HfVAs [Pnma, #62]
functional: r²SCAN
density: 10.48 g/cm³
cohesive energy: 5.52 eV/atom
states at Fermi level: 0.428 per eV per atom

RbAuF4 [P4/mbm]
functional: r²SCAN
density: 5.24 g/cm³
energy above competing phases: -98 meV/atom
cohesive energy: 3.23 eV/atom
measured: RbAuF4 (KBrF4 type, I4/mcm): density 5.25 g/cm³ (powder, X-ray density)

W4OsC3 [R-3m, #166]
functional: r²SCAN
density: 17.17 g/cm³
energy above competing phases: 95 meV/atom
cohesive energy: 7.90 eV/atom
states at Fermi level: 0.35 per eV per atom

Fe(OH)Br [C2/m, #12]
functional: r2SCAN+rVV10
density: 4.39 g/cm³
energy above competing phases: 22 meV/atom
cohesive energy: 3.92 eV/atom

Ca3La2Pb3 [P63/mcm]
functional: GGA-PBE
density: 5.99 g/cm³
energy above competing phases: 14 meV/atom
cohesive energy: 3.45 eV/atom
states at Fermi level: 0.22 per eV per atom

MoO2Br2 [Cc, #9]
functional: vdW-DF3-opt2
density: 4.29 g/cm³
energy above competing phases: -29 meV/atom

FeRuF6 [P-1, #2]
functional: r2SCAN+rVV10
density: 4.37 g/cm³
energy above competing phases: 56 meV/atom
cohesive energy: 4.32 eV/atom

Tl2O [P-3m1, #164]
functional: r2SCAN+rVV10
density: 10.32 g/cm³
cohesive energy: 3.20 eV/atom
measured: Tl2O (R-3m): density 10.45 g/cm³, cohesive energy 2.69 eV per atom (heats of formation)

MnGe [P6/mmm, #191]
functional: r²SCAN
density: 6.35 g/cm³
cohesive energy: 3.55 eV/atom

Sc3CNHCl [P2/m, #10]
functional: r2SCAN+rVV10
density: 3.51 g/cm³
energy above competing phases: 34 meV/atom
cohesive energy: 5.67 eV/atom
states at Fermi level: 0.06 per eV per atom

ordered PdI0.5Br0.5Cl [Pc, #7]
functional: r2SCAN+rVV10
density: 5.39 g/cm³
cohesive energy: 2.91 eV/atom

Cs5Zr2Br2F11 [C2/m]
functional: r²SCAN
density: 3.69 g/cm³
energy above competing phases: 49 meV/atom
cohesive energy: 4.72 eV/atom